DFT results

optB88-vdW predicts that a neutral missing hafnium atom (v_Hf) in MgHf₂C in P6₃/mmc (pure-element reservoirs, 32-atom supercell) (remark: doubtful: it includes the strain energy of another functional's geometry) has an energy of formation of 4.1 eV. PBEsol predicts that a neutral missing selenium atom (v_Se) (next to 3 Cd and 1 Mg) in Mg₂Cd₄S₃Se₃ in P3m1 (pure-element reservoirs, 48-atom supercell) has an energy of formation of 2.8 eV. HSE06 gives a neutral silicon-on-cobalt antisite (Si_Co) in Hf₂ZrCo₄Si₄ in Immm (pure-element reservoirs, 33-atom supercell) (remark: doubtful: it includes the strain energy of another functional's geometry) an energy of formation of -0.2 eV. WC predicts that a neutral N vacancy (site 2 of 4) in InGaN2 in Cc (32-atom cell, from the pure elements) (remark: doubtful: it includes the strain energy of another functional's geometry) has an energy of formation of 3.1 eV. optB88-vdW predicts that a neutral calcium interstitial (Caᵢ) in CaC₆ in P6₃/mmc (42-atom simulation cell, Ca-rich chemical potentials) (remark: doubtful: it includes the strain energy of another functional's geometry) has an energy of formation of 0.4 eV. SevenNet-0 (machine-learned potential) gives a neutral missing oxygen atom (v_O) (site 3 of 3) in MgNb₂O₆ in P2₁/c (pure-element reservoirs, 36-atom supercell) an energy of formation of 4.6 eV. r²SCAN gives a neutral missing ruthenium atom (v_Ru) in RuCl₂Br in Cc (pure-element reservoirs, 32-atom supercell) (remark: doubtful: it includes the strain energy of another functional's geometry) an energy of formation of 2.2 eV. PBEsol predicts that a neutral missing francium atom (v_Fr) in Fr₄TiSe₄ in I4̄2m (pure-element reservoirs, 36-atom supercell) has an energy of formation of 2.9 eV. PBEsol gives a neutral missing nitrogen atom (v_N) (site 6 of 8) in Zn₃In₂Ge₃N₈ in Pm (pure-element reservoirs, 32-atom supercell) an energy of formation of 1.6 eV. r²SCAN gives a neutral missing aluminum atom (v_Al) (next to 12 Al, 1 Fe and 1 La) in LaFeAl₁₁ in P1̄ (pure-element reservoirs, 26-atom supercell) an energy of formation of 1.0 eV. HSE06 predicts that a neutral Au-on-V antisite (site 2 of 3) in V5Au in Cmmm (24-atom cell, Au-rich) (remark: doubtful: it includes the strain energy of another functional's geometry) has an energy of formation of 0.4 eV. PET-OMat-S (machine-learned potential) gives a neutral Zr vacancy in Zr4AuGa in P4/mcc (24-atom cell, from the pure elements) an energy of formation of 2.5 eV. SevenNet-l3i5 (machine-learned potential) predicts that a neutral Si-on-Ge antisite (site 3 of 5) in Sn4SiGe5 in Cm (30-atom cell, from the pure elements) has an energy of formation of 0.3 eV. AM05 gives a neutral missing magnesium atom (v_Mg) (site 3 of 3) in SrMg₅Y₄ in P4/mmm (pure-element reservoirs, 40-atom supercell) (remark: doubtful: it includes the strain energy of another functional's geometry) an energy of formation of 1.8 eV. r²SCAN gives a neutral oxygen interstitial (Oᵢ) in Sc₃InGaN₅ in R3m (pure-element reservoirs, 40-atom supercell) an energy of formation of 0.9 eV. LDA gives a neutral F interstitial in Mg2Zn2S3Te in P3m1 (32-atom cell, from the pure elements) (remark: doubtful: it includes the strain energy of another functional's geometry) an energy of formation of -4.3 eV. MACE-MPA-0 (machine-learned potential) gives a neutral oxygen interstitial (Oᵢ) in Sc₂GeTe in R3̄m (pure-element reservoirs, 28-atom supercell) an energy of formation of -2.9 eV. r²SCAN predicts that a neutral missing oxygen atom (v_O) (site 2 of 5) in Y₆TaNbO₁₄ in C2/m (pure-element reservoirs, 44-atom supercell) has an energy of formation of 5.8 eV. BEEF-vdW predicts that a neutral missing zinc atom (v_Zn) (site 5 of 6) in Zn₂STe in Cm (pure-element reservoirs, 36-atom supercell) (remark: doubtful: it includes the strain energy of another functional's geometry) has an energy of formation of 2.6 eV. BLYP gives a neutral hydrogen interstitial (Hᵢ) in Fr₂MgH₄ in I4/mmm (pure-element reservoirs, 35-atom supercell) (remark: doubtful: it includes the strain energy of another functional's geometry) an energy of formation of 2.5 eV. SevenNet-l3i5 (machine-learned potential) gives a neutral Zn-on-Ru antisite in Hf2RuZn in P4/mmm (32-atom cell, from the pure elements) an energy of formation of 1.6 eV. LDA gives a neutral Zn interstitial in Hg3Zn3Se4Te2 in Cm (36-atom cell, from the pure elements) (remark: doubtful: it includes the strain energy of another functional's geometry) an energy of formation of 0.4 eV. rev-vdW-DF2 predicts that a neutral Ca vacancy (next to 3 Ca, 1 In and 12 Rh) in Ca3Rh8In in Cm (36-atom cell, from the pure elements) (remark: doubtful: it includes the strain energy of another functional's geometry) has an energy of formation of 3.1 eV. GAM gives a neutral lanthanum-on-sodium antisite (La_Na) (site 2 of 2) in Na₂LaBiTe₄ in P2/m (pure-element reservoirs, 32-atom supercell) (remark: doubtful: it includes the strain energy of another functional's geometry) an energy of formation of 0.1 eV.